rSCAN gives Si substituting for Ge (Si(Ge)) in Cd1 Ge1 O4 Zn1 [I212121] (1 out of 4) a theoretical widest gap near the Fermi level of 2.171 eV and a theoretical gap between filled and empty levels of 2.171 eV. HSE06+D3(BJ) predicts that Te substituting for S (Te(S)) (next to 3 Sn) in Ge1 S4 Se4 Sn3 [P2/m] (1 out of 8) has a theoretical widest gap near the Fermi level of 0.870 eV and a theoretical gap between filled and empty levels of 0.870 eV.